PdRu6 (space group R-3m); GFN1-xTB (tight binding); volume per atom 14.4 Å3/atom
boron monosulfide (space group Fmm2, orthorhombic); r²SCAN+rVV10; volume per atom 13.9 Å3/atom
TiRuSi (space group Pnma, orthorhombic), -1.5% (001) biaxial strain; PBEsol; electronic density of states near the Fermi level (within about 0.4 eV) 0.578 states/eV per atom; strain energy 4.335 meV per atom; mean in-plane stress (negative in compression) -3.459 GPa
La4Zn2Al (space group R-3m); PBEsol; electronic density of states near the Fermi level (within about 0.2 eV) 1.008 states/eV per atom; isotropic shear modulus μ (Hill approximation) 8.92 GPa; Young's modulus E in the Hill approximation 24.98 GPa; C11 57.69 GPa; C12 49.67 GPa; C13 17.86 GPa
selenium (space group R-3m, rhombohedral); vdW-DF2; computed bandgap 0.00 eV [experiment: Se (P3121): band gap = 1.8 eV (0 K)]
ordered Rb0.5Na0.5PbP (space group P3m1, trigonal); PET-OMat-S (machine-learned potential); isotropic shear modulus μ (Hill approximation) 11.33 GPa; Young's modulus E in the Hill approximation 28.76 GPa; C11 45.33 GPa; C12 14.52 GPa; C13 12.05 GPa; C33 26.43 GPa
C5H4N2O2 (space group P21/m, monoclinic), -1% axial strain in the [010] direction; r²SCAN+D3(BJ)-ATM; computed direct band gap 3.126 eV
Ir7Ag (space group Fmm2); r2SCAN; electronic density of states near the Fermi level (within about 0.2 eV) 1.018 states/eV per atom
MoWCoNi2Si4 (space group C2, monoclinic), P = 16 GPa; HSE06; computed bandgap 0.00 eV
europium disilicide (space group I41/amd, tetragonal); PBEsol+U; computed bandgap 0.00 eV
Pd3Fe7 (space group C2/m, monoclinic); HSE06 (remark: doubtful: it includes the strain energy of another functional's geometry); formation enthalpy -0.14 eV atom⁻¹
ScFeSb (space group P63mc, hexagonal); WC; magnetic moment 0.47 μ_B/atom